Simulation summary

RPBE//rev-vdW-DF2 gives the reaction Co(acac)2* → Co(CH3C(O)CC(CH3)O)(acac)* + H* on Co/Si-terminated CoSi2(110) (acac: acetylacetonate) an activation energy from the adsorbed reactant of 1.31 eV and an apparent activation barrier, referenced to the gas-phase reactant of 1.13 eV. r2SCAN+rVV10 gives the band of the antisymmetric Mo-F stretch of F bonded to Mo (mixed with the bend of OH bonded to two Al; the higher in wavenumber of 2 such; 2 modes per cell) at the reacting site after the step O-H* + MoF6 → O-MoF5* + HF on hydroxylated α-Al2O3(0001) with a bridging OH density of 15.3 nm⁻² (1.4 nm² cell) (remark: the product may have lower forms) a mean length of the bonds involved in the stretch of 1.877 Å and a Cartesian IFC between the bonded atoms in the bond direction of 19.4 eV/Å². r2SCAN+rVV10 predicts that the reaction Al-O + H2O → Al-OH + H-O of one molecule with one Al-O bond in amorphous-phase LaAlO3 (at one 1.75 Å bond picked as typical, with the attacked Al bonded to 4 O, and the leaving O to 2 Al and 2 La at angles of 85°, 121° and 126° to the bond) (remark: barely checked against measurements; a learned potential made the glass; other bonds change too; probably about 0.2 eV too low, to judge by coupled cluster on molecules; the search is unsure in glasses with a metal) has an energy of the activated complex relative to the free gas and the bare glass of 1.10 eV. HSE06 on r2SCAN geometries gives an In atom (bonded to 5 O; to 6 O without the defect; 3.71 Å from the defect) at an O vacancy holding one H (charge -1; as H on metal; the missing O was bonded to 2 In and 1 Ga; nearest metals In at 1.9 Å, In at 2.1 Å, Ga at 2.4 Å, Ga at 3.3 Å and Ga at 3.4 Å) in amorphous In-Ga-Zn-O (In:Ga:Zn = 3:2:1) (remark: such values missed their lab check, which had only other elements; a learned potential made the glass; it may ionize in a larger cell; metals trap two of the electrons, and in HSE06 such forms are almost never as stable as charge +1) a ¹¹⁵In quadrupolar coupling constant C_Q of 231 MHz. r2SCAN on HSE06 geometries gives B on Ga's site next to Fe on Ga's site in wurtzite GaN (space group P63mc) (charge 0, spin 5/2, about C1 symmetry, nucleus: Ga with 4 N at 1.95 to 1.96 Å, 3.21 Å from the atom with the most spin) a ⁶⁹Ga nuclear quadrupole coupling eQV_zz/h of 3.64 MHz and a spin-up minus spin-down electron count in the atom's Voronoi cell of 0.009 electrons. r2SCAN+rVV10//rev-vdW-DF2 predicts that chd adsorbed on Mo(110) precovered with 5.3 I per nm² (1.12 nm² cell, chd: 1,3-cyclohexadiene) (remark: the same calculation in rev-vdW-DF2 missed its lab check on clean surfaces; the layer rearranges into a higher form than its reference, and a lower one may exist) has an adsorption energy ΔE_ads (exothermic negative) of -0.65 eV and a ΔΔE_ads vs. clean surface (positive = weaker binding) of 2.39 eV. PBEsol on r2SCAN geometries gives vacancy-mediated La diffusion in Ni2 Si1 (space group Pnma, No. 62) (on Ni's site, paired with a vacancy of Ni, axes b < a < c) (remark: not checked against measurements; the host rearranges differently round the pair and the lone vacancy; in the lowest pair an atom of Si has filled the Ni vacancy and left its own site empty) a solute–vacancy binding enthalpy at 0 K (positive when the pair is bound) of 1.64 eV. ωB97X-D3(BJ) predicts that the transition state of the gas-phase protolysis Pt(CH3)3Cp + HBr → Pt(CH3)2CpBr + CH4 (singlet path, step 1 of 2) has a length of the Pt–C bond that is cleaved in the reaction of 2.25 Å, a Mayer bond order of the reaction's scissile Pt–C bond of 0.57, a length of the H–Br bond that is cleaved in the reaction of 1.99 Å, a Mayer bond order of the reaction's scissile H–Br bond of 0.40, a r_Pt–Br (bond formed during the reaction) of 3.47 Å and a Pt-Br Mayer bond order (bond formed by the reaction) of 0.12. RPBE//rev-vdW-DF2 predicts that TaCl* → Ta* + Cl* on Si-terminated TaSi2(10-12) with 5.2 Cl/nm² preadsorbed (1.53 nm² cell) (remark: the barrier may be too high, as the path starts above the reactants' lowest state; the saddle has no imaginary mode on a rigid slab; the surface itself rearranges; the layer rearranges into a higher form than its reference, and a lower one may exist; the barrier may be too low, as DFT didn't follow the whole path) has a change in apparent activation energy relative to the clean surface, both measured from the gas phase of 2.44 eV. PBEsol on HSE06 geometries predicts that Zr-site Nb complexed with Zr-site Sc (NbZr–ScZr) in monoclinic ZrO2 (charge +1, spin 1/2, about C1 symmetry, nucleus: Zr with 7 O at 2.06 to 2.26 Å, 2.26 Å from the atom with the most spin) (remark: a lower, rearranged state exists; the isotropic part lacks core polarization) has a ⁹¹Zr dipolar hyperfine term T (A∥ = a_iso + 2T) of 0.24 MHz. HSE06 at r2SCAN's lattice predicts that Hf-site Si complexed with Hf-site Ta (SiHf–TaHf) in Hf1 O4 Zr1 (space group Pc, No. 7) (polar orthorhombic phase, Hf and Zr in alternate (001) planes, charge -1, C1 symmetry, atom: the defect's Si, with 3 O as neighbours) has an Einstein wavenumber ν̃_E in the stiffest direction with the remaining atoms held fixed of 442 cm⁻¹. HSE06 gives interstitial C near the a-HfO2/a-In3GaZn2O8 interface (0.9 Å into the amorphous In3GaZn2O8 from interface 2, bonded to 3 O at charge +4, bonded to 1 In + 2 O at charge +2) (remark: one site in one model; this method missed its lab check) a C-13 Fermi contact hyperfine constant A_iso of the most spin-polarized atom, charge state +3 of 310.5 MHz. HISS predicts that an N dangling bond (backed by two Si) with Se in place of the N near the interface of Si3N4 on the polar faces of Al0.25Ga0.75N (3.3 Å into the amorphous Si3N4 from interface 1, the metal face, (0001), of Al0.25Ga0.75N against Si3N4) (remark: one site in one model; a metastable level in HSE06; involves a charge at which the stack's own anions bond to each other; the carrier is trapped on other atoms nearby; the same calculation in HSE06 missed its lab check) has a (+2/+1) charge transition level above the VBM of Al0.25Ga0.75N of 1.41 eV and a (+2/0) charge transition level above the VBM of Al0.25Ga0.75N of 1.28 eV. r2SCAN predicts that an O atom (bonded to 1 In and 2 Ga; 2.96 Å from the defect) at an O vacancy holding one H (charge -1; as H on metal; the missing O was bonded to 1 In and 3 Zn; nearest metals In at 1.6 Å, Zn at 2.0 Å, Zn at 2.0 Å, Zn at 2.2 Å and Zn at 3.1 Å) in amorphous In-Ga-Zn-O (In:Ga:Zn = 2:1:3) (remark: not checked against measurements; a learned potential made the glass; it may ionize in a larger cell; metals trap two of the electrons, and in HSE06 such forms are almost never as stable as charge +1; without the cell's charged background, about 0.2 eV higher per unit of positive charge; with the core hole its sign may differ) has an initial-state chemical shift of the O 1s binding energy from its mean in the defect-free film of 0.14 eV and a change in the atom's initial-state O 1s binding energy on introducing the defect of -0.13 eV. optB88-vdW//rev-vdW-DF2 predicts that the RhO/Rh(100) adsorption system (remark: the same calculation in rev-vdW-DF2 missed its lab check) has a ΔE_f (vs. Rh(s), H2O(g), H2(g)) of 1.09 eV. LDA predicts that HfO2 with the monoclinic P21/c structure and dual cation substitution by Ca (6.25%) and Nb (12.5%) (stress-free, one quasi-random Hf26Nb4Ca2O64 cell) (remark: not checked against measurements) has a total energy relative to the ferroelectric orthorhombic phase (Pca21) of -64.0 meV per formula unit. RPBE on rescaled r2SCAN geometries predicts that a substrate-free layer, 0.21 nm thick, parallel to the (110) plane of Al1 Os1 (space group Pm-3m, No. 221) (1 atomic layer, 300 K, current along [1-10]) (remark: not checked against measurements; the relaxation wasn't fully converged) has a ballistic conductance divided by width (G_b/W) of 4.59 G₀/nm, a Sharvin conductance per unit area of 1.66 ×10¹⁵ S/m², a specific ballistic conductance (G/A) divided by its bulk value of 1.24, a CRTA conductivity divided by the bulk value at identical τ of 1.52 and a percentage of ballistic conductance carried by majority-spin electrons of 43 %. HSE06 gives Si-site vanadium in sinoite (Si2N2O) (charge -1, spin 1, about C1 symmetry, nucleus: O with 1 Si at 1.59 Å and 1 V at 1.81 Å, 1.81 Å from the atom with the most spin) an isotropic ¹⁷O hyperfine constant A_iso of 4.64 MHz, an electron–nuclear dipolar coupling constant T for ¹⁷O (A∥ = A_iso + 2T) of -0.88 MHz, an electric quadrupole interaction constant eQV_zz/h of O-17 of -2.60 MHz, an asymmetry of the EFG tensor of 0.17, a spin-up minus spin-down electron count in the atom's Voronoi cell of 0.024 electrons and a s-orbital spin population in the atom's PAW sphere of -0.001 electrons. r2SCAN gives an O atom (bonded to 4 In; to 3 In without the defect; 3.96 Å from the defect) at interstitial H (charge +1; as a hydroxyl; nearest metals Ga at 2.4 Å, Zn at 2.5 Å, Ga at 3.2 Å, Ga at 3.3 Å and In at 3.4 Å) in InGaZnO4 (amorphous, quench rate = 270 K/ps) (remark: such values missed their lab check; a learned potential made the glass) a ¹⁷O quadrupolar coupling constant C_Q of 3.57 MHz and an asymmetry η_Q of the quadrupole coupling tensor of 0.68. r2SCAN on HSE06 geometries gives Al-site Ru (RuAl) in wurtzite AlN (charge +2, spin 1/2, about Cs symmetry, nucleus: Ru with 4 N at 1.86 to 1.96 Å, part of the defect and with the most spin) (remark: not checked against measurements) a ¹⁰¹Ru quadrupole coupling constant C_Q of 167 MHz. HSE06 predicts that N substituting for O near the a-SiO2/a-InGaZnO4 interface (6.5 Å into the amorphous InGaZnO4 from interface 1) (remark: one site in one model; the glass itself may hold the carrier; includes a wider rearrangement of the stack; an unsure charge correction; this method missed its lab check) has a (+5/+4) charge transition level above the VBM of amorphous InGaZnO4 of 1.88 eV and a (+4/-1) charge transition level above the VBM of amorphous InGaZnO4 of 2.29 eV. HISS + transition-state theory with a kT/h prefactor gives a near-interface Si dangling bond backed by three O, SiO2 on Si0.75Ge0.25(001) strained to Si (3.6 Å into the amorphous SiO2 from interface 2, total charge 0, reaction: Si-H + H2S → Si-SH + H2) (remark: one path at one site in one model; the products have a lower arrangement; not checked against measurements) a log10 k_r (s⁻¹, ZPE-corrected, T = 125 °C) of -14.1 and a log10 k_r (s⁻¹, ZPE-corrected, T = 400 °C) of -2.9. r2SCAN+rVV10//rev-vdW-DF2 predicts that *SiH3F → *SiH3 + *F on the Si/Ti-terminated Ti5Si3(0001) facet (remark: not checked against measurements; run without spin, with rev-vdW-DF2's change with spin added; the program warned about an electronic state) has a reaction energy for separately adsorbed reactants and products of -1.09 eV. rev-vdW-DF2 gives the band of the C-C stretch of CH bonded to two C and Hf (the lower in wavenumber of 2 such; 2 modes per cell) at the reacting site before the step O-Hf(C5H5)2Cl* + H2O → O-Hf(C5H5)2(OH)* + HCl (earlier: HfCp2Cl2 binds at O-H and loses Cl as HCl) on (101)-oriented alpha-cristobalite SiO2 with 4.9 Q3 Si-OH surface sites per nm² (1.6 nm² cell) a mean length of the bonds involved in the stretch of 1.421 Å. r2SCAN predicts that an O atom (bonded to 1 In and 2 Zn; 3.40 Å from the defect) at an O vacancy (charge 0; the missing O was bonded to 2 In and 1 Ga; nearest metals In at 1.3 Å, In at 1.9 Å, Ga at 2.6 Å, Zn at 3.1 Å and In at 3.9 Å) in amorphous In-Ga-Zn oxide (In:Ga:Zn = 4:1:1) (remark: not checked against measurements; a learned potential made the glass; with the core hole its sign may differ) has an initial-state chemical shift of the O 1s binding energy from its mean in the defect-free film of -0.68 eV and a change in the atom's initial-state O 1s binding energy on introducing the defect of 0.11 eV. r2SCAN+rVV10 predicts that a substrate-free TiO2 film (tetragonal rutile, P42/mnm) with (001) orientation and 10 layers of cations (2×2 cell, with 2 × (3 O replaced by 2 N) on each face per 84 Å² cell) (remark: not checked against measurements) has a surface stress along the 9.17 Å cell edge (tensile positive) of -0.08 N/m, a surface stress ⊥ 9.17 Å cell edge (+ tensile, − compressive) of 1.84 N/m and a magnitude of the shear component of the surface stress along the 9.17 Å axis of 0.92 N/m. r2SCAN gives C on As's site next to S on As's site in zinc-blende GaAs (space group F-43m) (charge 0) (remark: such values missed their lab check, which had only other elements; one k-point can split like atoms by about 0.3 eV) a mean initial-state Ga 2p binding energy shift of 2 atoms at 6.4 Å from the defect centre, relative to the pristine crystal of -0.13 eV. r2SCAN gives an In atom (neighbours O at 2.11, 2.12, 2.18, 2.19 and 2.45 Å; H at 1.85 Å; nearest metal Zn at 3.18 Å; 1.85 Å from the defect) at an O vacancy holding one H (charge -1; as H on metal; the missing O was bonded to 3 In and 1 Zn; nearest metals In at 2.0 Å, Zn at 2.2 Å, In at 2.3 Å, In at 2.3 Å and Ga at 3.0 Å) in amorphous In-Ga-Zn-O (In:Ga:Zn = 3:1:1) (remark: not checked against measurements; a learned potential made the glass; it may ionize in a larger cell; metals trap two of the electrons, and in HSE06 such forms are almost never as stable as charge +1; includes a lasting rearrangement of the glass; without the cell's charged background, about 0.2 eV higher per unit of positive charge; with the core hole its sign may differ) an initial-state chemical shift of the In 1s binding energy from its mean in the defect-free film of -0.09 eV and a change in the atom's initial-state In 1s binding energy on introducing the defect of 0.02 eV. ωB97M-V/SMD//B3LYP-D4 gives the wet-etch step in which H3PO4 in water breaks the Sn-O bond of the SnO2 cluster model Sn(OH)3-OSn(OH)3 (6 further explicit waters, etchant at 1 mol/L, a path on which the metal first binds the new group) (remark: this method missed its lab check; the metal has fewer neighbors than in many solids, so may react far more easily than its film; the metal may hold too few waters; ωB97M-V's barriers on metals are below measured ones; forms with a further bridge, which can be much lower, were left out) a ΔG‡ at 25 °C (maximum rise in G from the reactants or any prior minimum) of 64.7 kJ mol⁻¹ and a log10(k_Eyring/s⁻¹) per bond at 25 °C with 1 mol/L etchant of 1.5. r2SCAN+rVV10//rev-vdW-DF2 gives (CH3)3CNH2/Ru(0001) precovered with dmpd at a density of 1.3 nm⁻² (1.59 nm² cell, dmpd: 2,4-dimethylpentadienyl) (remark: the same calculation in rev-vdW-DF2 missed its lab check on clean surfaces; the clean surface's cell may differ in width) a ΔΔE_ads vs. clean surface (positive = weaker binding) of 0.26 eV. r2SCAN predicts that a Zn atom (bonded to 4 O; to 5 O without the defect; 2.23 Å from the defect) at an O vacancy holding two H (charge +2; as one H on metal and a hydroxyl; the missing O was bonded to 2 In, 1 Ga and 1 Zn; nearest metals In at 2.2 Å, Zn at 2.2 Å, In at 2.3 Å, Ga at 2.3 Å and In at 3.4 Å) in amorphous In-Ga-Zn-O (In:Ga:Zn = 5:1:3) (remark: such values missed their lab check; a learned potential made the glass) has a C_Q(⁶⁷Zn) of 41.2 MHz and an asymmetry η_Q of the quadrupole coupling tensor of 0.17. HSE06 ΔSCF on r2SCAN geometries gives a Ga atom (neighbours O at 1.85, 1.85, 1.87 and 1.88 Å; nearest metal Ga at 2.85 Å; 2.23 Å from the defect) at an O vacancy (charge +2; the missing O was bonded to 3 Ga; nearest metals Ga at 2.2 Å, Ga at 2.5 Å, Ga at 2.5 Å, Ga at 3.0 Å and Ga at 3.6 Å) in amorphous Ga2O3 (remark: not checked against measurements; a learned potential made the glass; without the cell's charged background, about 0.2 eV higher per unit of positive charge) a ΔBE(Ga 2p) relative to the Ga mean in the defect-free film of 0.71 eV.